Calculated properties

the Zr<sub>3</sub>Rh<sub>2</sub>AuAl<sub>3</sub> (10-10) surface (P-62m) (18.8 Å film) was studied in DFT (r2SCAN), where its work function equals 3.9 eV.
Within MS-B86bl, a slab cut parallel to the (11-20) plane of YIr<sub>2</sub>O<sub>6</sub> (about 10 Å thick (on the ordered crystal's own axes), with N for the outermost O) is found to have a work function of 5.6 eV.
Within optB88-vdW, the SrSb<sub>2</sub> (110) surface (P2<sub>1</sub>/m) (12.7 Å film) is found to have a work function of 4.3 eV.
Within DFT (PBEsol), the (11-20) surface of YRh2PdGa4 (R-3m) (10.5 Å film) is found to have a work function of 4.4 eV.
Within DFT (PBEsol), the AgGa<sub>3</sub>Al (10-10) surface (P6<sub>3</sub>mc) (7.7 Å film) is found to have a work function of 4.1 eV.
The (001) surface of Ti4NiAl7 (Immm) (18.0 Å film) was studied in hybrid DFT (HSE06), where its work function equals 4.3 eV.
Within DFT (r2SCAN), the Sr<sub>4</sub>Zn (101) surface (I4/m) (14.9 Å film) is found to have a work function of 2.5 eV.
Within DFT (r2SCAN), the ordered Pt<sub>3</sub>Ge<sub>1.5</sub>Si<sub>0.5</sub> (010) surface (Amm2) (7.0 Å film) is found to have a work function of 4.9 eV.